Si vacancy with 2 N in place of 2 C beside it near the interface of nitrided SiO2 on the polar faces of 4H-SiC, 3.2 Å from interface 1 into the 4H-SiC, Si-face (0001) 4H-SiC in contact with nitrided SiO2 by r²SCAN (remark: one site in one model; shallow levels aren't counted; a broken-symmetry spin state) → most stable defect charge state at the valence-band edge of 4H-SiC 0.00 e, most stable charge state when E_F lies at the CBM of 4H-SiC -2 e